Computed values

## AgCd2InSe4 (I-42m)
PET-OMAD-S (machine-learned potential) results
ΔH<sub>f</sub>: -0.46 eV/atom

## tetragonal Zr<sub>2</sub>NbIn (P4/mmm, No. 123)
OFR2 results
ΔH<sub>f</sub>: -0.21 eV/atom

## rhombohedral ordered Mg<sub>0.4</sub>Hg<sub>0.6</sub>S (R-3m, No. 166)
hybrid DFT (HSE06) results
ΔH<sub>f</sub>: -0.62 eV/atom

## monoclinic AuAlSe<sub>2</sub>O<sub>8</sub> (C2/m, No. 12)
rMS-RPBEl results
ΔH<sub>f</sub>: -0.81 eV/atom

## Mg4S2SeTe (I-42m)
SevenNet-l3i5 (machine-learned potential) results
ΔH<sub>f</sub>: -1.22 eV/atom

## ZnCdGe2P3As (P1)
MACE-MPA-0 (machine-learned potential) results
ΔH<sub>f</sub>: -0.14 eV/atom

## In3Bi2 (P-3m1)
r2SCAN+SOC results
ΔH<sub>f</sub>: 0.03 eV/atom

## monoclinic ScBi<sub>3</sub>Se<sub>4</sub>Te<sub>2</sub> (Cm, No. 8)
rVV10 results
ΔH<sub>f</sub>: -0.59 eV/atom

## tetragonal CaCu<sub>2</sub>SiAs (I4mm, No. 107)
DFT (r2SCAN) results
ΔH<sub>f</sub>: -0.54 eV/atom

## monoclinic CaAg<sub>2</sub>SiSTe<sub>3</sub> (Cm, No. 8)
MACE-MPA-0 (machine-learned potential) results
ΔH<sub>f</sub>: -0.53 eV/atom

## trigonal NaScCdCl<sub>6</sub> (P3, No. 143)
DFT (PBEsol) results
ΔH<sub>f</sub>: -1.64 eV/atom

## hexagonal MgRhSi (P-62m, No. 189)
optB88-vdW results
remark: doubtful: it includes the strain energy of another functional's geometry
ΔH<sub>f</sub>: -0.47 eV/atom

## trigonal Y<sub>2</sub>Se<sub>2</sub>Te (P-3m1, No. 164)
hybrid DFT (HSE06) results
ΔH<sub>f</sub>: -1.93 eV/atom

## tetragonal ordered AlZr<sub>0.5</sub>Ti<sub>0.5</sub> (P4mm, No. 99)
r2SCAN+rVV10 results
ΔH<sub>f</sub>: -0.21 eV/atom

## Zr2RuZn2 (I4/mmm)
DFT (PBEsol) results
ΔH<sub>f</sub>: -0.30 eV/atom

## monoclinic Ag<sub>2</sub>CdSnSeS<sub>3</sub> (Pm, No. 6)
hybrid DFT (HSE06) results
ΔH<sub>f</sub>: -0.39 eV/atom

## orthorhombic ordered InP<sub>0.4</sub>As<sub>0.6</sub> (Imm2, No. 44)
DFT (r2SCAN) results
ΔH<sub>f</sub>: -0.38 eV/atom

## BiLi2Rb (R-3m)
WC results
ΔH<sub>f</sub>: -0.53 eV/atom

## cubic CsLiTeO<sub>4</sub> (F-43m, No. 216)
DFT (r2SCAN) results
ΔH<sub>f</sub>: -1.54 eV/atom

## TaRh2Al3 (P4mm)
hybrid DFT (HSE06) results
remark: doubtful: it includes the strain energy of another functional's geometry
ΔH<sub>f</sub>: -0.85 eV/atom

## trigonal Nb<sub>2</sub>WRuC<sub>4</sub> (P3m1, No. 156)
PET-OMat-S (machine-learned potential) results
ΔH<sub>f</sub>: 0.02 eV/atom

## orthorhombic TaWAu<sub>8</sub> (Cmmm, No. 65)
PET-OMAD-S (machine-learned potential) results
ΔH<sub>f</sub>: 0.01 eV/atom

## CdLa2SiO6 (R-3)
DFT (PBEsol) results
ΔH<sub>f</sub>: -2.82 eV/atom

## monoclinic Lu<sub>5</sub>ScBi<sub>3</sub>Te<sub>3</sub> (Cm, No. 8)
hybrid DFT (HSE06) results
ΔH<sub>f</sub>: -1.12 eV/atom

## tetragonal MnCo<sub>2</sub>CuN (P4/mmm, No. 123)
DFT (PBEsol) results
ΔH<sub>f</sub>: -0.10 eV/atom

## tetragonal CsHg<sub>4</sub>P<sub>2</sub>As (P4/mmm, No. 123)
DFT (PBEsol) results
ΔH<sub>f</sub>: 0.03 eV/atom

## CsNaLi2Se2 (P4mm)
DFT (PBEsol) results
ΔH<sub>f</sub>: -1.16 eV/atom

## K3RbPd2H4 (Amm2)
DFT (PBEsol) results
ΔH<sub>f</sub>: -0.23 eV/atom

## LuIn2S4 (Imma)
DFT (r2SCAN) results
ΔH<sub>f</sub>: -1.24 eV/atom

## orthorhombic NbMoCuAl<sub>5</sub> (Pmm2, No. 25)
TPSS results
remark: doubtful: it includes the strain energy of another functional's geometry
ΔH<sub>f</sub>: -0.32 eV/atom

## tetragonal AgAuSn (I4mm, No. 107)
hybrid DFT (HSE06) results
remark: doubtful: it includes the strain energy of another functional's geometry
ΔH<sub>f</sub>: -0.04 eV/atom

## Zn2HgAsI3 (Pm)
hybrid DFT (HSE06) results
ΔH<sub>f</sub>: -0.54 eV/atom